First-principles data

We ran DFT (LDA) on HfZrTiSiO8 (space group P2) (+2% biaxial strain in the (100) plane) (remark: doubtful) and found that its hole eff. mass (directional harmonic avg.) is 3.155 m₀.